We ran r²SCAN+U on the rubidium chromium fluoride Rb<sub>2</sub>CrF<sub>5</sub> [Pnma] and found that its E_above_hull is 0.0 meV atom⁻¹ and its ρ<sub>calc</sub> is 4.09 g/cm^3.
When the potassium mercury fluoride K<sub>2</sub>Hg<sub>2</sub>F<sub>7</sub> [Cmmm] is calculated with r2SCAN, the mean atomic volume is 16.7 Å³ per atom.
When the zinc antimonide ZnSb [P-1] is calculated with r²SCAN+rVV10, the electronic density of states at the Fermi level N(E<sub>F</sub>) is 0.071 per eV per atom.
When the Sc-Mg-Ga compound Sc<sub>2</sub>MgGa<sub>9</sub> [P4/mmm] is calculated with r2SCAN, the partial DOS of Sc 3d states at E<sub>F</sub> per eV and Sc atom is 0.57, the partial DOS of Ga 4s states at E<sub>F</sub> per eV and Ga atom is 0.13 and the partial DOS of Ga 4p states at E<sub>F</sub> per eV and Ga atom is 0.26.